| Crystal | Symmetry | Functional | Remark | Energy of mixing from GeSiN2O and TiSiN2O in the Cm structure [meV/atom] |
|---|---|---|---|---|
| GeN4O2Si2Ti | #1 | SevenNet-0 (machine-learned potential) | doubtful: the cell and its end members may not have kept one structure | 16.84 |